PBEsol gives Ga₂AlN₃ (P6₃mc, #186) an E_rel (reference: P3m1 ordering, 17% unlike pairs) of 1.319 meV atom⁻¹.

PBE+D3 predicts that MgZnO2 (P3m1) (P3m1 order with 33% unlike pairs) (remark: doubtful: it includes the strain energy of another functional's geometry) has an E_rel (reference: P3m1 ordering, 17% unlike pairs) of -5.885 meV atom⁻¹.